- MoWS2Se2 [P-6m2], biaxially strained by +2% in the (0001) plane: PBE+D3(BJ) a-axis lattice constant 3.279 angstrom, cell length c 12.33 angstrom, crystallographic density D_x 7.262 g/cm^3, mean distance to the closest neighbouring atom 2.483 angstrom, shortest Mo–neighbor distance in the first coordination shell 2.430 angstrom, first-shell Mo bond distance (max.) 2.430 angstrom